formula	case	method	remark	E_ads (negative for stable adsorption) [eV]
OH adsorbed on GaN(0001), with three Cl for every four top Ga atoms	coverage 0.95 per nm², intact	ωB97M-V//r²SCAN+rVV10	not checked against measurements; the slab has an unscreened polarization field; at best metastable, as a reacted form is lower in r2SCAN+rVV10	-1.20